{"formula": "a-Si0.3N0.2O0.1H0.4 (2.102 g/cc)", "xc": "r2SCAN+rVV10", "remark": "a learned potential made the glass", "vibrational specific heat (harmonic, T = 500 K) [kJ/(kg K)]": 1.25, "vibrational specific heat (harmonic, T = 600 K) [kJ/(kg K)]": 1.36}
{"formula": "a-Al2O3-TiO2-TeO2 (20.5 mol% Al2O3 and 15.7 mol% TiO2, balance TeO2)", "xc": "r2SCAN+rVV10", "remark": "a learned potential made the glass", "vibrational specific heat (harmonic, T = 100 K) [kJ/(kg K)]": 0.195, "vibrational specific heat (harmonic, T = 150 K) [kJ/(kg K)]": 0.286, "vibrational specific heat (harmonic, T = 200 K) [kJ/(kg K)]": 0.360, "vibrational specific heat (harmonic, T = 250 K) [kJ/(kg K)]": 0.416, "vibrational specific heat (harmonic, T = 300 K) [kJ/(kg K)]": 0.459, "vibrational specific heat (harmonic, T = 400 K) [kJ/(kg K)]": 0.516}
{"formula": "a-Ta2O5-Al2O3-La2O3 (24 mol% Al2O3 and 13 mol% La2O3, balance Ta2O5)", "xc": "r2SCAN+rVV10", "remark": "a learned potential made the glass", "vibrational specific heat (harmonic, T = 100 K) [kJ/(kg K)]": 0.140, "vibrational specific heat (harmonic, T = 150 K) [kJ/(kg K)]": 0.206, "vibrational specific heat (harmonic, T = 200 K) [kJ/(kg K)]": 0.258, "vibrational specific heat (harmonic, T = 250 K) [kJ/(kg K)]": 0.299, "vibrational specific heat (harmonic, T = 300 K) [kJ/(kg K)]": 0.329, "vibrational specific heat (harmonic, T = 400 K) [kJ/(kg K)]": 0.370}
{"formula": "amorphous Sb10Se90", "xc": "r2SCAN+rVV10", "remark": "a learned potential made the glass", "vibrational specific heat (harmonic, T = 100 K) [kJ/(kg K)]": 0.222, "vibrational specific heat (harmonic, T = 150 K) [kJ/(kg K)]": 0.257, "vibrational specific heat (harmonic, T = 200 K) [kJ/(kg K)]": 0.274, "vibrational specific heat (harmonic, T = 250 K) [kJ/(kg K)]": 0.282, "vibrational specific heat (harmonic, T = 300 K) [kJ/(kg K)]": 0.287, "vibrational specific heat (harmonic, T = 400 K) [kJ/(kg K)]": 0.292}
{"formula": "a-Te66Ag25Se9", "xc": "r2SCAN+rVV10", "remark": "a learned potential made the glass", "vibrational specific heat (harmonic, T = 100 K) [kJ/(kg K)]": 0.180, "vibrational specific heat (harmonic, T = 150 K) [kJ/(kg K)]": 0.196, "vibrational specific heat (harmonic, T = 200 K) [kJ/(kg K)]": 0.202, "vibrational specific heat (harmonic, T = 250 K) [kJ/(kg K)]": 0.205, "vibrational specific heat (harmonic, T = 300 K) [kJ/(kg K)]": 0.207, "vibrational specific heat (harmonic, T = 400 K) [kJ/(kg K)]": 0.209}
{"formula": "a-B2O3-La2O3-SiO2 (34.6 mol% La2O3 and 13.1 mol% SiO2, balance B2O3)", "xc": "r2SCAN+rVV10", "remark": "a learned potential made the glass", "vibrational specific heat (harmonic, T = 100 K) [kJ/(kg K)]": 0.218, "vibrational specific heat (harmonic, T = 150 K) [kJ/(kg K)]": 0.306, "vibrational specific heat (harmonic, T = 200 K) [kJ/(kg K)]": 0.374, "vibrational specific heat (harmonic, T = 250 K) [kJ/(kg K)]": 0.430, "vibrational specific heat (harmonic, T = 300 K) [kJ/(kg K)]": 0.477, "vibrational specific heat (harmonic, T = 400 K) [kJ/(kg K)]": 0.549}
{"formula": "amorphous Si56B29Al15 oxynitride with 30% N", "xc": "r2SCAN+rVV10", "remark": "a learned potential made the glass; the cells have voids", "vibrational specific heat (harmonic, T = 100 K) [kJ/(kg K)]": 0.243, "vibrational specific heat (harmonic, T = 150 K) [kJ/(kg K)]": 0.401, "vibrational specific heat (harmonic, T = 200 K) [kJ/(kg K)]": 0.541, "vibrational specific heat (harmonic, T = 250 K) [kJ/(kg K)]": 0.661, "vibrational specific heat (harmonic, T = 300 K) [kJ/(kg K)]": 0.764, "vibrational specific heat (harmonic, T = 400 K) [kJ/(kg K)]": 0.923}
{"formula": "amorphous In38Zn34Hf28 oxide", "xc": "r2SCAN+rVV10", "remark": "a learned potential made the glass", "vibrational specific heat (harmonic, T = 100 K) [kJ/(kg K)]": 0.162, "vibrational specific heat (harmonic, T = 150 K) [kJ/(kg K)]": 0.232, "vibrational specific heat (harmonic, T = 200 K) [kJ/(kg K)]": 0.285, "vibrational specific heat (harmonic, T = 250 K) [kJ/(kg K)]": 0.323, "vibrational specific heat (harmonic, T = 300 K) [kJ/(kg K)]": 0.350, "vibrational specific heat (harmonic, T = 400 K) [kJ/(kg K)]": 0.384}
{"formula": "a-HfO2-ZrO2-La2O3 (33.8 mol% ZrO2 and 2.6 mol% La2O3, balance HfO2)", "xc": "r2SCAN+rVV10", "remark": "a learned potential made the glass", "vibrational specific heat (harmonic, T = 500 K) [kJ/(kg K)]": 0.371, "vibrational specific heat (harmonic, T = 600 K) [kJ/(kg K)]": 0.383}
{"formula": "a-SnO2-Al2O3-In2O3-Ga2O3 (19.4 mol% Al2O3, 18.6 mol% In2O3 and 17.1 mol% Ga2O3, balance SnO2)", "xc": "r2SCAN+rVV10", "remark": "a learned potential made the glass", "vibrational specific heat (harmonic, T = 100 K) [kJ/(kg K)]": 0.171, "vibrational specific heat (harmonic, T = 150 K) [kJ/(kg K)]": 0.263, "vibrational specific heat (harmonic, T = 200 K) [kJ/(kg K)]": 0.338, "vibrational specific heat (harmonic, T = 250 K) [kJ/(kg K)]": 0.395, "vibrational specific heat (harmonic, T = 300 K) [kJ/(kg K)]": 0.437, "vibrational specific heat (harmonic, T = 400 K) [kJ/(kg K)]": 0.493}
{"formula": "Fe61B20P19 amorphous alloy", "xc": "r²SCAN", "remark": "a learned potential made the glass", "vibrational specific heat (harmonic, T = 100 K) [kJ/(kg K)]": 0.237, "vibrational specific heat (harmonic, T = 150 K) [kJ/(kg K)]": 0.348, "vibrational specific heat (harmonic, T = 200 K) [kJ/(kg K)]": 0.419, "vibrational specific heat (harmonic, T = 250 K) [kJ/(kg K)]": 0.465, "vibrational specific heat (harmonic, T = 300 K) [kJ/(kg K)]": 0.496, "vibrational specific heat (harmonic, T = 400 K) [kJ/(kg K)]": 0.532}
{"formula": "a-Sb0.5Te0.25Se0.25", "xc": "r2SCAN+rVV10", "remark": "a learned potential made the glass", "vibrational specific heat (harmonic, T = 100 K) [kJ/(kg K)]": 0.181, "vibrational specific heat (harmonic, T = 150 K) [kJ/(kg K)]": 0.201, "vibrational specific heat (harmonic, T = 200 K) [kJ/(kg K)]": 0.210, "vibrational specific heat (harmonic, T = 250 K) [kJ/(kg K)]": 0.214, "vibrational specific heat (harmonic, T = 300 K) [kJ/(kg K)]": 0.216, "vibrational specific heat (harmonic, T = 400 K) [kJ/(kg K)]": 0.218}
{"formula": "a-Se68Sb25Ag7", "xc": "r2SCAN+rVV10", "remark": "a learned potential made the glass", "vibrational specific heat (harmonic, T = 500 K) [kJ/(kg K)]": 0.269, "vibrational specific heat (harmonic, T = 600 K) [kJ/(kg K)]": 0.270}
{"formula": "a-S50As33Ag17", "xc": "r2SCAN+rVV10", "remark": "a learned potential made the glass", "vibrational specific heat (harmonic, T = 100 K) [kJ/(kg K)]": 0.258, "vibrational specific heat (harmonic, T = 150 K) [kJ/(kg K)]": 0.321, "vibrational specific heat (harmonic, T = 200 K) [kJ/(kg K)]": 0.357, "vibrational specific heat (harmonic, T = 250 K) [kJ/(kg K)]": 0.377, "vibrational specific heat (harmonic, T = 300 K) [kJ/(kg K)]": 0.389, "vibrational specific heat (harmonic, T = 400 K) [kJ/(kg K)]": 0.403}
{"formula": "a-Ta2O5-TiO2-WO3 (34.2 mol% WO3 and 31.6 mol% Ta2O5, balance TiO2)", "xc": "r2SCAN+rVV10", "remark": "a learned potential made the glass", "vibrational specific heat (harmonic, T = 500 K) [kJ/(kg K)]": 0.407, "vibrational specific heat (harmonic, T = 600 K) [kJ/(kg K)]": 0.422}
{"formula": "a-Y0.79Al0.21O1.35N0.1", "xc": "r2SCAN+rVV10", "remark": "a learned potential made the glass", "vibrational specific heat (harmonic, T = 500 K) [kJ/(kg K)]": 0.556, "vibrational specific heat (harmonic, T = 600 K) [kJ/(kg K)]": 0.573}
{"formula": "amorphous Al81Ta7Hf6La6 oxide", "xc": "r2SCAN+rVV10", "remark": "a learned potential made the glass", "vibrational specific heat (harmonic, T = 100 K) [kJ/(kg K)]": 0.176, "vibrational specific heat (harmonic, T = 150 K) [kJ/(kg K)]": 0.295, "vibrational specific heat (harmonic, T = 200 K) [kJ/(kg K)]": 0.398, "vibrational specific heat (harmonic, T = 250 K) [kJ/(kg K)]": 0.481, "vibrational specific heat (harmonic, T = 300 K) [kJ/(kg K)]": 0.547, "vibrational specific heat (harmonic, T = 400 K) [kJ/(kg K)]": 0.637}
{"formula": "a-SnO2-ZnO-ZrO2-In2O3 (32.1 mol% ZnO, 8.3 mol% ZrO2 and 3.6 mol% In2O3, balance SnO2)", "xc": "r2SCAN+rVV10", "remark": "a learned potential made the glass", "vibrational specific heat (harmonic, T = 500 K) [kJ/(kg K)]": 0.472, "vibrational specific heat (harmonic, T = 600 K) [kJ/(kg K)]": 0.487}
{"formula": "amorphous In79Ga21 oxide", "xc": "r2SCAN+rVV10", "remark": "a learned potential made the glass", "vibrational specific heat (harmonic, T = 500 K) [kJ/(kg K)]": 0.438, "vibrational specific heat (harmonic, T = 600 K) [kJ/(kg K)]": 0.450}
{"formula": "a-Ge47S29Te24", "xc": "r2SCAN+rVV10", "remark": "a learned potential made the glass", "vibrational specific heat (harmonic, T = 500 K) [kJ/(kg K)]": 0.329, "vibrational specific heat (harmonic, T = 600 K) [kJ/(kg K)]": 0.331}
{"formula": "amorphous Sb19Ge18Te63", "xc": "r2SCAN+rVV10", "remark": "a learned potential made the glass", "vibrational specific heat (harmonic, T = 100 K) [kJ/(kg K)]": 0.176, "vibrational specific heat (harmonic, T = 150 K) [kJ/(kg K)]": 0.195, "vibrational specific heat (harmonic, T = 200 K) [kJ/(kg K)]": 0.203, "vibrational specific heat (harmonic, T = 250 K) [kJ/(kg K)]": 0.207, "vibrational specific heat (harmonic, T = 300 K) [kJ/(kg K)]": 0.209, "vibrational specific heat (harmonic, T = 400 K) [kJ/(kg K)]": 0.211}
{"formula": "a-Sn0.52Zn0.48O1.52", "xc": "r2SCAN+rVV10", "remark": "a learned potential made the glass", "vibrational specific heat (harmonic, T = 100 K) [kJ/(kg K)]": 0.185, "vibrational specific heat (harmonic, T = 150 K) [kJ/(kg K)]": 0.269, "vibrational specific heat (harmonic, T = 200 K) [kJ/(kg K)]": 0.333, "vibrational specific heat (harmonic, T = 250 K) [kJ/(kg K)]": 0.380, "vibrational specific heat (harmonic, T = 300 K) [kJ/(kg K)]": 0.415, "vibrational specific heat (harmonic, T = 400 K) [kJ/(kg K)]": 0.458}
{"formula": "amorphous Zn69Sn24Al7 oxide", "xc": "r2SCAN+rVV10", "remark": "a learned potential made the glass", "vibrational specific heat (harmonic, T = 500 K) [kJ/(kg K)]": 0.535, "vibrational specific heat (harmonic, T = 600 K) [kJ/(kg K)]": 0.551}
{"formula": "Zr0.8B0.2 amorphous alloy", "xc": "r²SCAN", "remark": "a learned potential made the glass", "vibrational specific heat (harmonic, T = 500 K) [kJ/(kg K)]": 0.319, "vibrational specific heat (harmonic, T = 600 K) [kJ/(kg K)]": 0.323}
{"formula": "a-Ga2O3-ZnO-SnO2 (46 mol% Ga2O3 and 7.3 mol% SnO2, balance ZnO)", "xc": "r2SCAN+rVV10", "remark": "a learned potential made the glass", "vibrational specific heat (harmonic, T = 100 K) [kJ/(kg K)]": 0.212, "vibrational specific heat (harmonic, T = 150 K) [kJ/(kg K)]": 0.309, "vibrational specific heat (harmonic, T = 200 K) [kJ/(kg K)]": 0.384, "vibrational specific heat (harmonic, T = 250 K) [kJ/(kg K)]": 0.441, "vibrational specific heat (harmonic, T = 300 K) [kJ/(kg K)]": 0.483, "vibrational specific heat (harmonic, T = 400 K) [kJ/(kg K)]": 0.538}
{"formula": "a-Te38Ge34As28", "xc": "r2SCAN+rVV10", "remark": "a learned potential made the glass", "vibrational specific heat (harmonic, T = 100 K) [kJ/(kg K)]": 0.193, "vibrational specific heat (harmonic, T = 150 K) [kJ/(kg K)]": 0.226, "vibrational specific heat (harmonic, T = 200 K) [kJ/(kg K)]": 0.241, "vibrational specific heat (harmonic, T = 250 K) [kJ/(kg K)]": 0.249, "vibrational specific heat (harmonic, T = 300 K) [kJ/(kg K)]": 0.254, "vibrational specific heat (harmonic, T = 400 K) [kJ/(kg K)]": 0.259}
{"formula": "amorphous SiTiOx (Si:Ti = 88:12)", "xc": "r2SCAN+rVV10", "remark": "a learned potential made the glass; the cells have voids", "vibrational specific heat (harmonic, T = 100 K) [kJ/(kg K)]": 0.259, "vibrational specific heat (harmonic, T = 150 K) [kJ/(kg K)]": 0.405, "vibrational specific heat (harmonic, T = 200 K) [kJ/(kg K)]": 0.529, "vibrational specific heat (harmonic, T = 250 K) [kJ/(kg K)]": 0.633, "vibrational specific heat (harmonic, T = 300 K) [kJ/(kg K)]": 0.721, "vibrational specific heat (harmonic, T = 400 K) [kJ/(kg K)]": 0.854}
{"formula": "amorphous Ti48La35Hf17 oxide", "xc": "r2SCAN+rVV10", "remark": "a learned potential made the glass", "vibrational specific heat (harmonic, T = 100 K) [kJ/(kg K)]": 0.174, "vibrational specific heat (harmonic, T = 150 K) [kJ/(kg K)]": 0.260, "vibrational specific heat (harmonic, T = 200 K) [kJ/(kg K)]": 0.327, "vibrational specific heat (harmonic, T = 250 K) [kJ/(kg K)]": 0.375, "vibrational specific heat (harmonic, T = 300 K) [kJ/(kg K)]": 0.411, "vibrational specific heat (harmonic, T = 400 K) [kJ/(kg K)]": 0.456}
{"formula": "a-Se58Ga24Sb18", "xc": "r2SCAN+rVV10", "remark": "a learned potential made the glass", "vibrational specific heat (harmonic, T = 100 K) [kJ/(kg K)]": 0.209, "vibrational specific heat (harmonic, T = 150 K) [kJ/(kg K)]": 0.248, "vibrational specific heat (harmonic, T = 200 K) [kJ/(kg K)]": 0.266, "vibrational specific heat (harmonic, T = 250 K) [kJ/(kg K)]": 0.276, "vibrational specific heat (harmonic, T = 300 K) [kJ/(kg K)]": 0.282, "vibrational specific heat (harmonic, T = 400 K) [kJ/(kg K)]": 0.287}
{"formula": "a-Si0.94B0.06O1.09N0.59", "xc": "r2SCAN+rVV10", "remark": "a learned potential made the glass; the cells have voids", "vibrational specific heat (harmonic, T = 500 K) [kJ/(kg K)]": 0.976, "vibrational specific heat (harmonic, T = 600 K) [kJ/(kg K)]": 1.05}
{"formula": "amorphous Ag11Se60S29", "xc": "r2SCAN+rVV10", "remark": "a learned potential made the glass", "vibrational specific heat (harmonic, T = 100 K) [kJ/(kg K)]": 0.250, "vibrational specific heat (harmonic, T = 150 K) [kJ/(kg K)]": 0.295, "vibrational specific heat (harmonic, T = 200 K) [kJ/(kg K)]": 0.319, "vibrational specific heat (harmonic, T = 250 K) [kJ/(kg K)]": 0.333, "vibrational specific heat (harmonic, T = 300 K) [kJ/(kg K)]": 0.341, "vibrational specific heat (harmonic, T = 400 K) [kJ/(kg K)]": 0.350}
{"formula": "Co66B22Ta12 amorphous alloy", "xc": "r²SCAN", "remark": "a learned potential made the glass", "vibrational specific heat (harmonic, T = 500 K) [kJ/(kg K)]": 0.372, "vibrational specific heat (harmonic, T = 600 K) [kJ/(kg K)]": 0.379}